Simulation summary

dissociation of an isolated SbOF3 molecule into SbF3 and O⁻ upon capture of a free electron
functional: B2GP-PLYP-D3(BJ)//ωB97X-D3(BJ)
remark: not checked against measurements
thermochemical threshold at 0 K: 0.52 eV

a-SiO2 with CH3 bonded to surface Si at 4.1 groups/nm², F atom (in F2N; bonded to N; one of 2 alike) of reacted NF3 (split into CH3F2N (with CH3 from the slab, with no bond to the surface) and F (on Si)), coverage 0.69 per nm²
functional: r2SCAN+rVV10
remark: one small patch, and a learned potential made the glass; other products may be lower
bond length d(F-N): 1.42 angstrom
height above the topmost non-hydrogen atom of the adsorbate-free surface: 2.5 angstrom

an extra F atom in amorphous WN, in one cell, at the highest saddle of the easiest endless path, with nearby atoms W 2.05, N 2.26, N 2.30, W 2.40, W 2.45 Å away, without zero-point energy
functional: r2SCAN meta-GGA
remark: not checked against measurements; for H in metallic glasses such barriers are mostly above the measured ones; a learned potential made the glass
activation energy Qp for permeation from gaseous F2 on a per-atom basis: 0.23 eV
diffusion barrier: 2.99 eV

underdense amorphous InGaZnO4 of density 5.24 g/cm³, O atom (bonded to 1 In, 1 Ga and 1 Zn; 2.68 Å from the defect) at an O vacancy holding two H (charge +2; as one H on metal and a hydroxyl; the missing O was bonded to 2 Ga and 2 Zn; nearest metals Ga at 1.8 Å, Ga at 1.9 Å, Zn at 2.6 Å, Zn at 3.4 Å and Zn at 3.6 Å)
functional: HSE06 on r2SCAN geometries
remark: such values missed their lab check; a learned potential made the glass; includes a lasting rearrangement of the glass
¹⁷O quadrupole coupling C_Q (eQV_zz/h): 5.79 MHz

the reaction CO* → C* + O* on Si-terminated C54-TiSi2(111)
functional: RPBE//rev-vdW-DF2
remark: the surface itself rearranges; a much lower path may exist; only an estimate, as no saddle converged
forward barrier Ea,fwd, referenced to the adsorbed reactant: 1.36 eV
apparent activation energy relative to the gas-phase reactant: 0.46 eV

gas-phase dissociation ZrCl3(OMe)⁻ → ZrCl3⁻ + OCH3
functional: ωB97M-V//ωB97X-D3(BJ)
remark: not checked against measurements; a ground state's spin is unsure
energy change on dissociation at 0 K: 4.56 eV

bixbyite Y2O3, H(i), charge 0, spin 1/2, about C3 symmetry, nucleus: O with 4 Y at 2.26 to 2.32 Å and 1 H at 2.51 Å, 2.51 Å from the atom with the most spin, mean of 3 alike
functional: DD-PBE0 on HSE06 geometries
remark: this charge is never the stable one
¹⁷O A_iso: -13.4 MHz
uniaxial hyperfine constant b of the oxygen-17 nucleus (A∥ = a + 2b): -8.49 MHz
CQ(¹⁷O): -1.00 MHz
integrated spin magnetization in the atom's Voronoi volume: 0.047 electrons

Lu3Ir3Ga8 (Immm), r2SCAN structure, axes a < b < c
functional: r2SCAN with spin–orbit coupling
ballistic-limit conductance per cross-sectional area, current crossing the (111) plane: 0.371 ×10¹⁵ S/m²

NH2NH/Mo(110) with 1.1 preadsorbed C6H5C2H5 per nm², 1.75 nm² cell, PhEt: ethylbenzene
functional: r2SCAN+rVV10//rev-vdW-DF2
remark: the same calculation in rev-vdW-DF2 missed its lab check on clean surfaces; the clean surface's cell may differ in width
change in adsorbate binding energy from the clean surface (positive = weakened, negative = strengthened): 0.14 eV

short-circuited Pt(111)/wurtzite Al0.67Sc0.33N(0001)/Pt(111) capacitor, 8 cation planes thick, ordered alloy with zigzag chains of the rarer cation, fcc Pt strained to fit the film, single domain, with 1 N added for each outermost cation at its top interface, polarized toward the top interface, planes counted from the interface that the polarization points away from
functional: r2SCAN+rVV10
remark: not checked against measurements
average Bader charge of the cations in cation plane 7: 2.23 e
average Bader charge of the cations in cation plane 8: 2.24 e

dissociation of an isolated GeHBr2 molecule into GeHBr and Br⁻ upon capture of a free electron
functional: B2GP-PLYP-D3(BJ)//ωB97X-D3(BJ)
remark: not checked against measurements
thermochemical threshold at 0 K: -1.19 eV

indium zinc oxide (amorphous, 1 In per 5 Zn), O atom (neighbours Zn at 1.95 Å (which has 4 O), Zn at 1.96 Å (4 O), Zn at 2.00 Å (2 O), Zn at 2.24 Å (5 O); 3.77 Å from the defect) at an O vacancy holding one H (charge -1; as H on metal; the missing O was bonded to 4 Zn; nearest metals Zn at 1.8 Å, Zn at 1.9 Å, Zn at 2.2 Å, Zn at 2.8 Å and Zn at 3.4 Å)
functional: HSE06 ΔSCF on r2SCAN geometries
remark: not checked against measurements; a learned potential made the glass; it may ionize in a larger cell; metals trap two of the electrons, and in HSE06 such forms are almost never as stable as charge +1; without the cell's charged background, about 0.2 eV higher per unit of positive charge
O 1s chemical shift in binding energy, referenced to the average of all O sites in the defect-free film: -0.82 eV

Ir (Fm-3m), H(i)
functional: LAK + defect scattering theory
remark: spin-orbit coupling would change it
dilute-limit defect resistivity per at.%: 0.230 μΩ cm per at.%

oxygen vacancy with incorporated fluorine near the interface between amorphous Al2O3 and the amorphous InGaZn4O7 beneath it, 0.4 Å into the amorphous Al2O3 from interface 2
functional: HISS
remark: one site in one model; a nearby site is lower; a lower state of another sort isn't counted; includes a wider rearrangement of the stack; an unsure charge correction; a lower structure may be missing; not checked against measurements
energy released on binding a free F atom, with the Fermi level at the valence-band maximum of amorphous InGaZn4O7: 2.15 eV
Eb(F) at EF = midgap of a-InGaZn4O7 (vs. free F atom, Eb > 0 means bound): 3.85 eV
binding energy of F relative to a free F atom (positive if bound), Fermi level at the CBM of amorphous InGaZn4O7: 5.55 eV

N_O in amorphous In-Ga-Zn-O (In:Ga:Zn = 2:3:1)
functional: HISS
remark: a learned potential made the glass; not checked against measurements, and a related check on crystals missed; the sites that gave a value needn't be typical
site-to-site spread (1σ) in the reaction energy of filling V_O from ½N2 (empty q = 0, filled q = -1, EF at the CBM): 0.60 eV
site-to-site spread (1σ) in the reaction energy of filling V_O from ½N2 (empty q = +2, filled q = -1, EF at the CBM): 1.05 eV

the reaction SiCl3* → SiCl2* + Cl* on Si-terminated NiSi2(111)
functional: harmonic transition-state theory on RPBE//rev-vdW-DF2
log10 of the forward rate coefficient in s⁻¹ at 200 °C: 1.4
log10 of the forward rate coefficient in s⁻¹ at 300 °C: 3.3
log10 of the forward rate coefficient in s⁻¹ at 400 °C: 4.7
lg(k_rev/s⁻¹) at 300 °C, site-normalised, unit coverages: 3.1

gaseous AlH(OH), name: hydrido(hydroxo)aluminium
functional: binary-encounter-Bethe (BEB) theory on Hartree-Fock orbitals with an ωB97M-V threshold
remark: not checked against measurements
total electron ionization cross section at 50 eV: 5.31 Å²
total electron ionization cross section at 70 eV: 5.42 Å²
total electron ionization cross section at 100 eV: 5.15 Å²
total electron ionization cross section at 200 eV: 3.98 Å²
total electron ionization cross section at 500 eV: 2.31 Å²
total electron ionization cross section at 1000 eV: 1.39 Å²

Pca2_1 HfO2 (001) slab in vacuum (4 cation layers), polar axis c, 1×2 cell, with 1 × (O²⁻ added on the positive face and O²⁻ taken off on the negative face) per 52 Å² cell, faces named by its polarization as cut
functional: LDA on r2SCAN+rVV10 geometries
remark: not checked against measurements
parent-crystal ΔE vs. bulk monoclinic (P21/c): 48.6 meV per cation

the gas-phase ion-pair formation e⁻ + c-C6H12 → C6H11⁺ (SMILES [CH]1CCCCC1) + H⁻ + e⁻, parent molecule: cyclohexane
functional: ωB97M-V//ωB97X-D3(BJ)
remark: not checked against measurements
thermochemical threshold at 0 K: 10.33 eV

transformation of Zr(OH)3(OHf(OH)3) into Hf(OH)3(OOH) and Zr(OH)4 by reaction with H2O2 under aqueous conditions, undissociated molecules at 1 mol/L in pure water, no explicit solvent
functional: r2SCAN-D4/SMD//B3LYP-D4
remark: checked against only a few measurements
reaction free energy at 25 °C: -1.1 kJ/mol

the gas-phase reaction Bi(NMe2)2 → Bi(NMe2) + NMe2
functional: CCSD(T)//PBE0-D3(BJ)
remark: not checked against measurements; a ground state's spin is unsure
bond dissociation enthalpy (BDE) at 298 K: 139.2 kJ/mol

gaseous Nb(NtBu)F3, name: (tert-butylimido)trifluoroniobium
functional: r2SCAN-D4//ωB97X-D3(BJ)
remark: not checked against measurements
vertical ionization energy: 9.64 eV
IE_ad: 9.04 eV
EA_ad: 0.76 eV
anion vertical detachment energy: 1.79 eV

amorphous InGaZnO_x (In/Ga/Zn molar ratio 2/2/1), Zn atom (bonded to 4 O at 1.91 to 2.02 Å), defect-free, quenched sample 8
functional: r2SCAN with semicore states
remark: such values missed their lab check; a learned potential made the glass
nuclear quadrupole coupling constant C_Q of ⁶⁷Zn: 18.0 MHz

Al-doped rutile TiO2 with 2 Al replacing Ti and 1 O vacancy per 16 formula units, lowest arrangement found, (110) film at 0% biaxial strain, space group Fmm2, the ideal rutile cell's axes a ≤ b
functional: PBEsol on r2SCAN+rVV10 geometries
remark: not checked against measurements; for one orientation of the dopants
average Born effective charge of O along the a axis: -2.73 e
mean O BEC along b: -2.73 e
site-averaged BEC of O along c: -3.44 e

amorphous InGaZnO_x (In/Ga/Zn molar ratio 1/3/6), In atom (bonded to 6 O at 2.03 to 2.50 Å), defect-free, quenched sample 4
functional: HSE06 on r2SCAN geometries
remark: such values missed their lab check, which had only other elements; a learned potential made the glass
¹¹⁵In NMR quadrupolar coupling parameter C_Q: -397 MHz

Pca2_1 Hf0.5Zr0.5O2 (011) slab in vacuum (8 cation layers), polar axis c, Hf and Zr in alternate planes, bare, faces named by its polarization as cut
functional: HSE06 on r2SCAN+rVV10 geometries
remark: not checked against measurements; the film left that phase as it relaxed, and what it became depends on the search
slab energy in excess of the bulk crystal divided by the total area of both surfaces: 1.239 J/m2
energy difference E − Em (m: bulk monoclinic P21/c phase): 428.8 meV per cation
E_vac at the face with positive polarisation charge referenced to E_vac at the face with negative polarisation charge: 0.00 eV

isolated system of one neutral zinc atom and one neutral bismuth atom, lowest electronic state found, positive if the Bi end is positive
functional: scalar-relativistic r2SCAN
μ(R = 0.35 Å): -0.86 D
μ(R = 0.4 Å): -3.41 D
μ(R = 0.45 Å): -4.55 D
μ(R = 0.5 Å): -3.03 D
μ(R = 0.6 Å): 1.25 D
μ(R = 0.7 Å): -0.77 D

bare ruthenium(0001), inhibitor layer of 1,2,4-triazole (bound by triazole → C2H3N3*), 1.57 nm² cell
functional: RPBE//r2SCAN+rVV10
remark: r2SCAN+rVV10 missed its lab check on layers' densities and losses
reaction energy per added molecule from 0 to 0.6 per nm²: -1.77 eV
reaction energy per added molecule from 0.6 to 1.3 per nm²: -1.52 eV
reaction energy per added molecule from 1.3 to 1.9 per nm²: -1.28 eV
reaction energy per added molecule from 1.9 to 2.5 per nm²: -1.25 eV
reaction energy per added molecule from 2.5 to 3.2 per nm²: -1.32 eV
reaction energy per added molecule from 3.2 to 3.8 per nm²: -0.84 eV

gas-phase reaction Ru(CO)4(NH3) → Ru(CO)3(NH3) + CO
functional: a collision-limit estimate on ωB97M(2)//PBE0-D3(BJ)
remark: not checked against measurements
log₁₀ of the upper-bound high-pressure-limit rate coefficient in s⁻¹ at 200 °C: 5.8
log₁₀ of the upper-bound high-pressure-limit rate coefficient in s⁻¹ at 300 °C: 7.9
log₁₀ of the upper-bound high-pressure-limit rate coefficient in s⁻¹ at 400 °C: 9.5

gas-phase reaction W(NEtMe)6 + H2O → W(NEtMe)5(OH) + HNEtMe
functional: ωB97M(2)//PBE0-D3(BJ)
remark: not checked against measurements
molar enthalpy of reaction, Δ_rH_m, at 298 K: -38.2 kJ/mol

one tungsten atom incorporated in MnP-type RhSi at the silicon lattice site 4.2 Å below the (011) surface terminated by silicon, axes b < a < c
functional: RPBE on rescaled rev-vdW-DF2 geometries
remark: the same calculation in rev-vdW-DF2 missed its lab check on pure metals; a whole plane shifted sideways, so it may depend on the slab's size
substitutional energy of W at the Si site (μ_W and μ_Si from the pure solids): 3.30 eV

(OH + H)/Si(100)-(2×1) (one pair per dimer, all OH on one side of the row), surface Si atom (bonded to O and 2 Si, and to Cl of the adsorbate; 1.5 Å below the adsorbate-free surface's top heavy atom) beside reacted Cl2 (split into 2 × Cl (on Si)), coverage 0.85 per nm²
functional: r2SCAN+rVV10
remark: other products may be lower
bond length d(Si-O): 1.65 angstrom
shortest Si-Si bond distance: 2.33 angstrom
longest Si–Si bond length: 2.35 angstrom
length of the Si-Cl bond to the adsorbed species: 2.08 angstrom